Simulation summary

At the r²SCAN level, v_Sb⁰ in tetragonal Ca4Sb2S (I-42d, #122) (supercell of 28 atoms) shows a mean outward relaxation of the nearest neighbours around the defect of -0.015 Å and a max. displacement of host atoms of 0.496 Å.
At the SevenNet-0 (machine-learned potential) level, a neutral N interstitial in rock-salt HfC (Fm-3m) (54-atom cell, C-rich) shows a defect formation enthalpy ΔHf of 1.9 eV.
At the GGA-PBEsol level, a neutral Al-on-Ge antisite in Ni9AlGe2 (P4/mmm) (48-atom cell) (remark: doubtful: two programs disagree under PBEsol) shows a net spin magnetic moment per cell of 3.691 μ_B.
At the r2SCAN+D3(BJ)-ATM level, the (11-20) surface of rhombohedral titanium silver sulfide (Ti3AgS6) (R-3, #148) (5.8-Å-thick slab) shows a surface energy per unit area of 0.7 J m-2.